First-principles data

Task: estimate the r²SCAN+rVV10 result for zinc on the gold site (ZnAu) (next to 9 Au and 3 Cu) in intermetallic Au₅Cu [P-62m] (1 in 30) (remark: doubtful: the average over energy may be far from the value at the Fermi level itself, and can even change the other way).
Answer: density of states within about 0.4 eV of the Fermi level 0.306 states/eV per atom

Task: estimate the DFT (PBEsol) result for a neutral lead vacancy (VPb) (site 2 of 2) in magnesium lead sulfide Mg₃Pb₄S₇ [R-3m] (42-atom cell).
Answer: density of states within about 0.4 eV of the Fermi level 0.218 states/eV per atom

Q: What does DFT (PBEsol) give for GaB₄P₅ [R3m] (remark: doubtful: it relaxed to a cell whose proportions differ from the given one's by over 8%)?
A: The density of states within about 0.4 eV of the Fermi level is 0.115 states/eV per atom.

Q: What does HSE06 hybrid DFT give for gallium on the aluminum site (GaAl) in B8 AlAs (1 in 24)?
A: The density of states within about 0.4 eV of the Fermi level is 0.164 states/eV per atom.

Task: estimate the r2SCAN meta-GGA result for a neutral Sc vacancy (14-fold site) in Sc6PtSn2 [P31m] (27-atom cell).
Answer: density of states within about 0.4 eV of the Fermi level 1.064 states/eV per atom

Task: estimate the r2SCAN meta-GGA result for a neutral Sr vacancy (20-fold site) in Sr3Ag2Ga7 [C2/m] (36-atom cell).
Answer: density of states within about 0.4 eV of the Fermi level 0.354 states/eV per atom

Task: estimate the DFT (PBEsol) result for a neutral palladium vacancy (VPd) (site 2 of 3) in Sr₂Pd₄GeBi₃ [P-4m2] (30-atom cell).
Answer: density of states within about 0.4 eV of the Fermi level 0.529 states/eV per atom

Q: What does DFT (PBEsol) give for a neutral Zn vacancy in LaPdCuZn [R3m] (32-atom cell)?
A: The density of states within about 0.4 eV of the Fermi level is 0.572 states/eV per atom.

Q: What does r²SCAN+SOC give for barium on the strontium site (BaSr) in strontium lanthanum copper arsenide SrLaCu₂As₂ [P-3m1] (1 in 4)?
A: The density of states within about 0.4 eV of the Fermi level is 0.340 states/eV per atom.

Task: estimate the r2SCAN meta-GGA result for oxygen on the sulfur site (OS) (site 1 of 3) in titanium indium sulfide Ti₃InS₆ [P-3m1] (1 in 24).
Answer: density of states within about 0.4 eV of the Fermi level 0.369 states/eV per atom

Q: What does DFT-LDA give for sulfur on the tellurium site (STe) (next to 3 La, 1 Sc and 2 Y) in lanthanum yttrium scandium telluride La₃Y₂ScTe₆ [P-1] (1 in 18)?
A: The density of states within about 0.4 eV of the Fermi level is 0.604 states/eV per atom.

Task: estimate the HSE06 hybrid DFT result for intermetallic TaRh₇ [Fm-3m].
Answer: density of states within about 0.4 eV of the Fermi level 0.736 states/eV per atom